Compound	Theory	Minimum Al-Al bond length between adsorbate and surface [Å]	d(Cl_ads–Al_surf), shortest [Å]	d_Al–Cl of the adsorbed species [Å]	d_Al–H of the adsorbed species [Å]
AlHCl2(ads) on NiAl(100) with Al termination	rev-vdW-DF2	2.53	2.35	2.38	1.59